{"compound": "AlCl3 on the Al/Rh-terminated RhAl(110) surface at an initial Rh adatom coverage of 15.8 nm⁻²", "system": "1.01 nm² cell", "method": "rev-vdW-DF2", "remark": "an adsorbed state may be short-lived", "net Bader charge on the adsorbate [e]": 0.22, "work function change on adsorption [eV]": 0.07, "highest harmonic wavenumber of the adsorbate [cm-1]": 451}
{"compound": "intermediate in the gas-phase exchange of ligands between WH2(O)Cl2 and BH3 to give WH3(O)Cl and BH2Cl", "system": "singlet, with both the old and the new bonds", "method": "ωB97M-V//ωB97X-D3(BJ)", "remark": "not checked against measurements", "enthalpy at 298 K relative to the separated reactants [kJ/mol]": -86.8}
{"compound": "otherwise clean silicon (001) surface with (2×1) terraces separated by rebonded SB steps", "system": "reaction PH2* → PH* + H* (decomposition of an adsorbed fragment; the group's H moves to a surface Si atom that is three or more bonds from its site, and its P atom bonds to a surface Si atom that is bonded to its site) at two neighbouring rebonded atoms at a step's foot (Si-PH2 and Si-H), 4.73 nm² cell", "method": "transition-state theory on RPBE//r2SCAN+rVV10", "remark": "r2SCAN+rVV10 missed its lab check on barriers; a bare dimer is flat rather than buckled in some state; a spin crossing wasn't calculated; its electronic state is in doubt; the steps were kept buckled, though a level form with spins is lower in some methods", "log10 of the rate constant of crossing the barrier in s⁻¹ (400 °C)": 4.2, "log10 of the rate constant of crossing the barrier in s⁻¹ (600 °C)": 6.2, "log10 of the rate constant of crossing the barrier in s⁻¹ (800 °C)": 7.5, "log10 of the rate constant of crossing the barrier in s⁻¹ (1000 °C)": 8.3}
{"compound": "Ta", "space_group": "Im-3m", "system": "one helium atom captured by a single vacancy", "method": "DFT (r2SCAN)", "remark": "not checked against measurements", "log10 of the vacancies per host atom needed to trap half of the He (100 °C)": -20.5, "log10 of the vacancies per host atom needed to trap half of the He (400 °C)": -11.4, "log10 of the vacancies per host atom needed to trap half of the He (800 °C)": -7.2}
{"compound": "amorphous HfO2 with 6.7 F atoms/nm²", "system": "C atom (bonded to 2 H, C and Zn, and to Hf of the surface) of intact adsorbed ZnEt2, coverage 0.84 per nm²", "method": "r2SCAN+rVV10", "remark": "one small patch, and a learned potential made the glass; the surface is metastable, as it has a lower form; a bond of the surface opens", "bond length C-H [Å]": 1.10, "bond length C-C [Å]": 1.53, "bond length C-Zn [Å]": 2.00, "bond length C-Hf (to the surface) [Å]": 2.59, "height above the adsorbate-free surface's top heavy atom [Å]": -0.1}
{"compound": "α-Al2O3", "space_group": "R-3c", "system": "La on Al's site next to Zn on Al's site, charge 0, spin 1/2, about C1 symmetry, nucleus: Al with 6 O at 1.85 to 1.98 Å, 1.85 Å from the atom with the most spin", "method": "DD-PBE0 on HSE06 geometries", "remark": "the isotropic part lacks core polarization", "isotropic ²⁷Al hyperfine coupling a [MHz]": -15.3, "axial ²⁷Al hyperfine coupling b (A∥ = a + 2b) [MHz]": 0.80}
{"compound": "Ti substituting for Si in a stack of a-HfO2 and a-SiO2 between TiN(001) electrodes, with 1.7 extra O per nm²", "system": "2.8 Å from the electrode's outer plane at interface 2 (with the amorphous SiO2), at a site bonded to 4 O, 8.6×10¹³ per cm²", "method": "hybrid DFT (HSE06)", "remark": "one site in one model; only its sign was checked against measurements", "shift of the electron barrier (positive if the effective work function rises) [eV]": 0.11}
{"compound": "S at the Si site with added H near the interface of a HfO2/SiO2 bilayer on Si0.75Ge0.25(001) strained to match Si", "system": "2.5 Å into the Si0.75Ge0.25 from interface 1, the upper (001) face of Si0.75Ge0.25 against SiO2", "method": "hybrid DFT (HSE06)", "remark": "one site in one model; includes a wider rearrangement of the stack; not checked against measurements", "binding energy (positive if bound) relative to interstitial H 6.6 Å into the Si0.75Ge0.25 (Fermi level at the VBM of Si0.75Ge0.25) [eV]": 1.57, "binding energy (positive if bound) relative to interstitial H 6.6 Å into the Si0.75Ge0.25 (Fermi level at mid-gap of Si0.75Ge0.25) [eV]": 2.06, "binding energy (positive if bound) relative to interstitial H 6.6 Å into the Si0.75Ge0.25 (Fermi level at the CBM of Si0.75Ge0.25) [eV]": 1.63}
{"compound": "atomic C on the stepped Ru(10-15) surface", "system": "1.0 C atoms/nm², most stable site", "method": "rev-vdW-DF2", "height of C above the clean surface's top atoms [Å]": -0.20, "distance from C to the nearest Ru [Å]": 2.01, "Bader charge of C [e]": -0.69}
{"compound": "amorphous InGaZnO4 cooled from the melt at 3 K/ps", "system": "O atom (bonded to 1 In, 1 Ga and 1 Zn; 2.54 Å from the defect) at interstitial H (charge +1; as a hydroxyl; nearest metals Ga at 2.2 Å, Zn at 2.4 Å, Zn at 2.4 Å, Zn at 2.5 Å and In at 2.7 Å)", "method": "HSE06 on r2SCAN geometries", "remark": "such values missed their lab check; a learned potential made the glass", "quadrupole coupling C_Q of ¹⁷O [MHz]": 4.65}
{"compound": "HfN", "space_group": "Fm-3m", "system": "isolated 2.99 nm thick (111) slab, 23 atomic layers, both faces Hf-terminated", "method": "DFT (r2SCAN)", "relaxed interlayer spacing (layers 1 and 2 from the top) [Å]": 1.310, "relaxed interlayer spacing (layers 2 and 3 from the top) [Å]": 1.222, "relaxed interlayer spacing (layers 3 and 4 from the top) [Å]": 1.347}
{"compound": "monoclinic Ga2O3", "system": "P interstitial defect (P_i), charge +5, no free-carrier scattering, 1e20 defects/cm³, axes b < c < a", "method": "PBEsol (partly with r2SCAN force constants) + T-matrix and Boltzmann transport", "remark": "the same calculation in r2SCAN missed its lab check on dopants that give free carriers; the defect's scattering is probably a little low; rough, as a distortion around the defect is nearly unstable", "lattice thermal conductivity at 300 K (along a) [W/(m K)]": 6.15, "lattice thermal conductivity at 300 K (along b) [W/(m K)]": 9.24, "lattice thermal conductivity at 300 K (perpendicular to a and b) [W/(m K)]": 8.42}
{"compound": "bulk MgCl2", "space_group": "R-3m", "system": "etch reaction MgCl2(s) + CH3SH(g) → MgCl(SCH3)(g) + HCl(g)", "method": "HSE06-D3(BJ)//r2SCAN+rVV10", "remark": "only r2SCAN+rVV10 has a lab check's verdict", "overall reaction energy per atom removed [eV]": 3.64}
{"compound": "Zn2SnO4 (P4122) with Hf on 6.25% of the Zn sites (1.5×10²¹ cm⁻³)", "system": "periodic array of neutral dopants, site beside 6 O, at the undoped r2SCAN lattice, site symmetry 2, no spin-orbit coupling", "method": "HSE06 on r2SCAN geometries", "remark": "this method missed its lab check; another form is close in energy, and other methods may prefer it", "Fermi level above the valence band edge [eV]": 4.965, "rise of the absorption edge [eV]": 1.741, "optical effective mass of the electrons [m_e]": 0.577, "unscreened plasma energy [eV]": 2.72}
{"compound": "bare Ir(111)", "system": "reaction TiCl4 → TiCl3* + Cl* (dissociative adsorption), 1.02 nm² cell", "method": "rev-vdW-DF2//r2SCAN+rVV10", "remark": "not checked against measurements", "adsorption energy before reaction (negative if bound) [eV]": -1.81, "reaction energy (from the separated reactants to the product) [eV]": -1.63, "reaction energy (from the separated reactants to the product, at the best site found) [eV]": -1.67}
{"compound": "rhombohedral BaTiO3", "space_group": "R3m", "system": "Gd-on-Ba substitution (Gd_Ba)", "method": "DFT (r2SCAN)", "distance from the Gd atom to its nearest neighbour, O (charge +1) [Å]": 2.33, "displacement of the Gd atom from the lattice site (charge +1) [Å]": 0.44}
{"compound": "isolated Y atom dissolved interstitially in an amorphous Si-rich SiN:H dielectric (H atomic fraction 13%)", "system": "charge +1, mean over cells", "method": "PBEsol on r2SCAN geometries", "remark": "not checked against measurements; the glass is a bond-switching model", "barrier to migrate 10 Å from its lowest site [eV]": 3.06}
{"compound": "cubic Dy2O3", "system": "Ag on Dy's site, on the 8a site with 6 O neighbours at a mean 2.28 Å", "method": "DD-RSH-CAM", "highest stable charge [e]": 2, "lowest stable charge [e]": -2}
{"compound": "4H-SiC", "system": "Al-on-C substitution (Al_C), on the quasi-cubic site of C, net spin 1 μB at charge +2 and 2 μB at charge +1, in a metastable form at charge +1", "method": "DFT (r2SCAN)", "remark": "the same atoms are lower as another defect; the spin is unsure", "mass-weighted displacement ΔQ between the charge states (+2/+1) [amu^½ Å]": 4.06, "largest displacement of an atom between the charge states (+2/+1) [Å]": 0.54}
{"compound": "transition state for hydrolysis of the Hf-O bond of the HfF3-OHf(OH)3 cluster model of HfO2 in water", "system": "3 further explicit waters, in pure water, hydrolysis; at this point: Hf-O breaks", "method": "ωB97M-V/SMD//B3LYP-D4", "Hf-O Wiberg bond order (bond to the leaving group)": 0.06, "intrinsic atomic orbital charge on the central Hf [e]": 1.89, "intrinsic atomic orbital charge on the leaving O [e]": -0.84}
{"compound": "amorphous In-Zn-O with In:Zn = 5:1", "system": "102 O atoms, defect-free, quenched sample 5", "method": "DFT (r2SCAN)", "remark": "not checked against measurements; a learned potential made the glass", "mean initial-state O 1s binding-energy shift (of the 6 bonded to 2 In and 1 Zn, relative to the mean of all) [eV]": -0.36, "mean initial-state O 1s binding-energy shift (of the 7 bonded to 2 In and 2 Zn, relative to the mean of all) [eV]": -0.03, "mean initial-state O 1s binding-energy shift (of the 22 bonded to 3 In, relative to the mean of all) [eV]": -0.27, "mean initial-state O 1s binding-energy shift (of the 28 bonded to 3 In and 1 Zn, relative to the mean of all) [eV]": 0.09, "mean initial-state O 1s binding-energy shift (of the 38 bonded to 4 In, relative to the mean of all) [eV]": 0.16}
{"compound": "dehydrated a-SiO2 surface carrying free OH groups (1.4 per nm²) alongside strained, exposed Si atoms", "system": "C atom (bonded to 2 H, N and C) of intact adsorbed (3-aminopropyl)triethoxysilane, coverage 0.69 per nm²", "method": "r2SCAN ΔSCF on r2SCAN+rVV10 geometries", "remark": "not checked against measurements; one small patch, and a learned potential made the glass; the surface is metastable, as it has a lower form", "core-level C 1s binding-energy shift (relative to C bonded to 2 H, N and C in gaseous APTES) [eV]": 1.42, "initial-state part of the C 1s shift (relative to C bonded to 2 H, N and C in gaseous APTES) [eV]": 2.15, "final-state (screening) part of the C 1s shift (relative to C bonded to 2 H, N and C in gaseous APTES) [eV]": -0.73}
{"compound": "(001)-oriented polar orthorhombic ZrO2 (space group Pca2_1) between short-circuited titanium-terminated TiN(111) electrodes", "system": "8 cation planes thick, rock-salt TiN strained to fit the film, abrupt single-domain model, polarization counted from cubic fluorite, with 1/2 O removed and 1/2 N added for each outermost cation at its top interface", "method": "LDA on r2SCAN+rVV10 geometries", "remark": "not checked against measurements; a band edge is near the Fermi level in r2SCAN+rVV10, so carriers may spill into the film; electrons in the film probably pin an interface's barrier", "difference between the polarities in the two interfaces' mean electron barrier (polarized up minus down) [eV]": -0.07}
{"compound": "amorphous Ta2O5 with 4.7 OH per nm²", "system": "N atom (in C8H26HfN4; bonded to H, 2 C and Hf; donating an H bond to O; one of 2 alike) of reacted Hf(NMe2)4 (turned into C8H26HfN4 (with H2 from the slab, on O)), coverage 0.79 per nm²", "method": "PBEsol ΔSCF on r2SCAN+rVV10 geometries", "remark": "not checked against measurements; one small patch, and a learned potential made the glass; the surface is metastable, as it has a lower form; other products may be lower", "core-level N 1s binding-energy shift (relative to N bonded to 2 C and Hf in gaseous Hf(NMe2)4) [eV]": 1.71}
{"compound": "Ge interstitial in a-Ta75Si25", "system": "relaxed from the largest voids, mean over sites", "method": "DFT (r2SCAN)", "remark": "this method missed its lab check; a learned potential made the glass; single hops understate the barrier to diffusion", "barrier of the easiest single hop [eV]": 0.81, "solution energy at the easiest hop's saddle (against bulk Ge) [eV]": 1.57}
{"compound": "adsorbed SiH3N(CH3)2 on the Si-terminated (111) surface of C54-phase TiSi2 at a N(CH3)2 precoverage of 3.7 nm⁻²", "system": "1.36 nm² cell", "method": "r2SCAN+rVV10//rev-vdW-DF2", "remark": "the same calculation in rev-vdW-DF2 missed its lab check on clean surfaces; an adsorbed state may be short-lived; it may split as it lands; it binds differently on the clean surface", "change in adsorption energy from the clean surface (positive if weaker) [eV]": 0.68}
{"compound": "the reaction SiHCl3* → SiCl3* + H* on Si-terminated IrSi(011) (axes b < a < c) precovered with 2.5 CH2CHCH2 per nm²", "system": "1.57 nm² cell", "method": "RPBE//rev-vdW-DF2", "remark": "the saddle has no imaginary mode on a rigid slab; the reactant is unbound in this method, so this means little", "activation barrier from the adsorbed reactant [eV]": 1.36}
{"compound": "the reaction Ta(CH3)3Cl2* → Ta(CH3)3Cl* + Cl* on Si-terminated TaSi2(10-12) precovered with 6.5 I per nm²", "system": "1.53 nm² cell", "method": "harmonic transition-state theory on rev-vdW-DF2", "remark": "this method missed its lab check on clean surfaces' barriers; the surface itself rearranges; an adsorbed state may be short-lived; the saddle has no imaginary mode on a rigid slab; the layer rearranges into a higher form than its reference, and a lower one may exist; the search may have missed a lower arrangement of the layer; the saddle is mainly another motion than the bond's breaking; may be too fast, as any rise to the separated fragments isn't counted", "log10 of the forward rate constant in s⁻¹ (200 °C)": -8.8, "log10 of the forward rate constant in s⁻¹ (300 °C)": -5.5, "log10 of the forward rate constant in s⁻¹ (400 °C)": -3.3}
{"compound": "antimonselite (Sb2Se3)", "system": "Ru interstitial defect (Ru_i), with the pure elements as reservoirs", "method": "hybrid DFT (HSE06)", "remark": "a lower state may be missing; a hybrid suits this metal reservoir poorly; not checked against measurements", "formation energy with Fermi level in mid gap [eV]": 0.28, "most stable charge with Fermi level in mid gap [e]": 2, "formation energy with Fermi level at valence band top (charge +3) [eV]": -1.50, "formation energy with Fermi level at valence band top (charge +2) [eV]": -1.16, "formation energy with Fermi level at valence band top (charge -2) [eV]": 3.03}
{"compound": "amorphous In-Zn-O with In:Zn = 1:2", "system": "O atom (bonded to 1 In and 3 Zn; 2.99 Å from the defect) at an O vacancy (charge 0; the missing O was bonded to 2 In and 1 Zn; nearest metals In at 1.6 Å, Zn at 1.6 Å, In at 2.1 Å, Zn at 2.9 Å and Zn at 3.2 Å)", "method": "HSE06 on r2SCAN geometries", "remark": "such values missed their lab check; a learned potential made the glass; the sign means little, as η is near 1", "quadrupole coupling C_Q of ¹⁷O [MHz]": -1.37}
{"compound": "hydroxylated hexagonal La2O3(0001), with 10.0 OH per nm²", "system": "etch step *La + *OH + HF(g) → *La-F + H2O(g) (HF turning OH into H2O), 1.20 nm² cell", "method": "r2SCAN+rVV10", "remark": "the saddle covers only a later part of the step; the surface has many forms, and lower ones may exist; the surface is metastable, as it has a lower form", "La-F distance at the transition state (a bond that the reaction forms) [Å]": 2.94, "O-H distance at the transition state (a bond that the reaction forms) [Å]": 0.99, "F-H distance at the transition state (a bond that the reaction breaks) [Å]": 1.58, "O-La distance at the transition state (a bond that the reaction breaks, shorter of two) [Å]": 2.66, "O-La distance at the transition state (a bond that the reaction breaks, longer of two) [Å]": 3.90}
{"compound": "near-interfacial Si-site C in the SiO2/4H-SiC(1-100) system", "system": "5.8 Å into the amorphous SiO2 from interface 1, at a site bonded to 4 O", "method": "hybrid DFT (HSE06)", "remark": "one site in one model; its depth differs with its charge; this method missed its lab check", "isotropic C-13 hyperfine coupling of the atom with the most spin (charge state -1) [MHz]": 676.1}